First-principles data

formula; system; method; remark; result
the reaction TiCl4* → TiCl3* + Cl* on Al-terminated γ-TiAl(110) precovered with 3.7 CH3CH(CH2)CH3 per nm²; 1.37 nm² cell; harmonic transition-state theory on r2SCAN+rVV10//rev-vdW-DF2; "the same calculation in rev-vdW-DF2 missed its lab check on clean surfaces' barriers; the layer rearranges into a higher form than its reference, and a lower one may exist; the barrier may be too high, as the path starts above the reactants' lowest state; the surface itself rearranges; may include a further rebuilding of the surface; the slab's lower magnetic state isn't used; may be too fast, as any rise to the separated fragments isn't counted"; "lg(k_fwd/s⁻¹) at 200 °C 7.9; lg(k_fwd/s⁻¹) at 300 °C 8.9; lg(k_fwd/s⁻¹) at 400 °C 9.6"
reaction Mo((CH3)3CN)2(N(CH3)2)2* → Mo(CH3C(CH2)(CH3)N)((CH3)3CN)(N(CH3)2)2* + H* on Mo(321) precovered with 5.4 CO per nm²; slab cell with a surface area of 1.67 nm²; harmonic transition-state theory on optB88-vdW//rev-vdW-DF2; "the same calculation in rev-vdW-DF2 missed its lab check on clean surfaces' barriers; may be too fast, as any rise to the separated fragments isn't counted"; "lg(k_fwd/s⁻¹) at 200 °C 6.8; lg(k_fwd/s⁻¹) at 300 °C 8.0; lg(k_fwd/s⁻¹) at 400 °C 8.7; log10 of the probability of reaction per impinging gas molecule at 300 °C, provided the layer does not block it 0.0"
CH3CHCHC* dissociating to CH2CHCHC* + H* on Al/Cu-terminated θ-CuAl2(101); -; harmonic transition-state theory on r2SCAN+rVV10//rev-vdW-DF2; the same calculation in rev-vdW-DF2 missed its lab check on barriers; "lg(k_fwd/s⁻¹) at 200 °C 1.0; lg(k_fwd/s⁻¹) at 300 °C 3.0; lg(k_fwd/s⁻¹) at 400 °C 4.5"
bond-breaking step SiH(CH3)3* → Si(CH3)3* + hydrogen adatom on ruthenium (0001) with a preadsorbed CH3 density of 5.9 nm⁻²; slab cell with a surface area of 1.02 nm²; harmonic transition-state theory on RPBE//rev-vdW-DF2; "an adsorbed state may be short-lived; may be too fast, as any rise to the separated fragments isn't counted; the reactant is unbound in this method, so this means little"; "lg(k_fwd/s⁻¹) at 200 °C 3.2; lg(k_fwd/s⁻¹) at 300 °C 4.6; lg(k_fwd/s⁻¹) at 400 °C 5.6"
reaction Ir(EtCp)(CO)2* → Ir(EtCp)(CO)* + CO* on Ir(111) precovered with 1.9 (EtCp) per nm²; slab cell with a surface area of 1.61 nm²; harmonic transition-state theory on rev-vdW-DF2; "this method missed its lab check on clean surfaces' barriers; an adsorbate's ring lies on the surface, and has nearly left its metal; may be too fast, as any rise to the separated fragments isn't counted"; "lg(k_fwd/s⁻¹) at 200 °C 9.8; lg(k_fwd/s⁻¹) at 300 °C 10.4; lg(k_fwd/s⁻¹) at 400 °C 10.8"
the reaction CpH* → (Cp)* + H* on Mo/Si-terminated tetragonal MoSi2(110); -; harmonic transition-state theory on RPBE//rev-vdW-DF2; the barrier may be too low, as DFT didn't follow the whole path; "lg(k_fwd/s⁻¹) at 200 °C 4.2; lg(k_fwd/s⁻¹) at 300 °C 5.9; lg(k_fwd/s⁻¹) at 400 °C 7.1; base-10 logarithm of the per-site reverse rate constant in s⁻¹ at 300 °C and unit coverages 8.5; log₁₀ of the surface reaction probability per collision from the gas phase at 300 °C -9.3"
the reaction Hf(NH3)Cl* → HfCl* + NH3* on Hf/N-terminated HfN(100); -; harmonic transition-state theory on RPBE//rev-vdW-DF2; the saddle is mainly another motion than the bond's breaking; "lg(k_fwd/s⁻¹) at 200 °C 7.5; lg(k_fwd/s⁻¹) at 300 °C 8.4; lg(k_fwd/s⁻¹) at 400 °C 9.0; base-10 logarithm of the per-site reverse rate constant in s⁻¹ at 300 °C and unit coverages 11.1"
reaction TaCp2(NH)* → TaCp2N* + H* on N-terminated ε-TaN(10-11); -; harmonic transition-state theory on rev-vdW-DF2; this method missed its lab check on barriers; "lg(k_fwd/s⁻¹) at 200 °C -0.4; lg(k_fwd/s⁻¹) at 300 °C 2.0; lg(k_fwd/s⁻¹) at 400 °C 3.7"
bond scission in MoOCl* yielding MoO* + Cl* on Si-terminated Mo3Si(110) after adsorption of an additional 14.8 Si atoms nm⁻²; slab cell with a surface area of 1.35 nm²; harmonic transition-state theory on r2SCAN+rVV10//rev-vdW-DF2; "the same calculation in rev-vdW-DF2 missed its lab check on clean surfaces' barriers; an adsorbed state may be short-lived; the layer has a lower arrangement that the search missed; the surface itself rearranges"; "lg(k_fwd/s⁻¹) at 200 °C 7.2; lg(k_fwd/s⁻¹) at 300 °C 8.1; lg(k_fwd/s⁻¹) at 400 °C 8.7"
the reaction AlHI2* → AlHI* + I* on Al/Cu-terminated η2-CuAl(001) (axes b < c < a); -; harmonic transition-state theory on RPBE//rev-vdW-DF2; -; "lg(k_fwd/s⁻¹) at 200 °C 9.8; lg(k_fwd/s⁻¹) at 300 °C 10.4; lg(k_fwd/s⁻¹) at 400 °C 10.7; base-10 logarithm of the per-site reverse rate constant in s⁻¹ at 300 °C and unit coverages 9.9; log₁₀ of the surface reaction probability per collision from the gas phase at 300 °C 0.0"
HCOOH* → HCO* + OH* step on acac-precovered Rh(111) (1.9 acac nm⁻²); 1.57 nm² cell, acac: acetylacetonate; harmonic transition-state theory on r2SCAN+rVV10//rev-vdW-DF2; "the same calculation in rev-vdW-DF2 missed its lab check on clean surfaces' barriers; the slab's lower magnetic state isn't used"; "lg(k_fwd/s⁻¹) at 200 °C 8.8; lg(k_fwd/s⁻¹) at 300 °C 9.4; lg(k_fwd/s⁻¹) at 400 °C 9.8; base-10 logarithm of the per-site reverse rate constant in s⁻¹ at 300 °C and unit coverages 8.0"
reaction CoCp(CO)* → Co(CO)* + (Cp)* on Co/Si-terminated CoSi2(110); -; harmonic transition-state theory on RPBE//rev-vdW-DF2; "the path may rise further; only an estimate, as no saddle converged"; "lg(k_fwd/s⁻¹) at 200 °C -3.4; lg(k_fwd/s⁻¹) at 300 °C -0.5; lg(k_fwd/s⁻¹) at 400 °C 1.6; base-10 logarithm of the per-site reverse rate constant in s⁻¹ at 300 °C and unit coverages -4.4"
reaction Sc(N(CH3)2)3* → Sc(CH3NCH2)(N(CH3)2)2* + H* on Al/Sc-terminated Al3Sc(111) precovered with 10.3 H per nm²; slab cell with a surface area of 2.03 nm²; harmonic transition-state theory on optB88-vdW//rev-vdW-DF2; "the same calculation in rev-vdW-DF2 missed its lab check on clean surfaces' barriers; the surface itself rearranges; may be too fast, as any rise to the separated fragments isn't counted"; "lg(k_fwd/s⁻¹) at 200 °C 1.7; lg(k_fwd/s⁻¹) at 300 °C 3.6; lg(k_fwd/s⁻¹) at 400 °C 5.0"
elementary step Ni(CH2CHCH2)2(ads) + H(ads) → Ni(CH2CHCH2)(ads) + CH3CHCH2(ads) on NiSi(111) (Ni/Si termination) precovered with 2.6 H atoms/nm²; slab cell with a surface area of 1.16 nm²; harmonic transition-state theory on RPBE//rev-vdW-DF2; "the layer rearranges into a higher form than its reference, and a lower one may exist; may be too fast, as any rise to the separated fragments isn't counted"; "log10 of the forward rate constant in s⁻¹ at 200 °C, per site at unit coverages 7.9; log10 of the forward rate constant in s⁻¹ at 300 °C, per site at unit coverages 8.9; log10 of the forward rate constant in s⁻¹ at 400 °C, per site at unit coverages 9.7"
CH2NCH2(a) → CH2NCH(a) + H(a) on the Pt(111) facet; -; harmonic transition-state theory on RPBE//rev-vdW-DF2; -; "lg(k_fwd/s⁻¹) at 200 °C 6.5; lg(k_fwd/s⁻¹) at 300 °C 7.7; lg(k_fwd/s⁻¹) at 400 °C 8.6; base-10 logarithm of the per-site reverse rate constant in s⁻¹ at 300 °C and unit coverages 5.3"
the reaction Al(C2H5)3I* → Al(C2H5)2I* + C2H5* on Al-terminated D023-ZrAl3(110); -; harmonic transition-state theory on rev-vdW-DF2; "this method missed its lab check on barriers; an earlier saddle may be higher; a reactant or product has no intact minimum"; "lg(k_fwd/s⁻¹) at 200 °C 7.3; lg(k_fwd/s⁻¹) at 300 °C 8.1; lg(k_fwd/s⁻¹) at 400 °C 8.7"